Task: estimate the HSE06 result for a F–P defect pair (F_N–P_N) in wurtzite GaN in P6_3mc, No. 186 (charge +1, spin 1/2, about C1 symmetry, nucleus: Ga with 3 N at 1.91 to 1.94 Å, 2.96 Å from the atom with the most spin) (remark: this charge is never the stable one; the isotropic part lacks core polarization).
Answer: A_iso(⁶⁹Ga) 356 MHz and axial hyperfine coupling constant b of ⁶⁹Ga (with A∥ = a + 2b) 40.1 MHz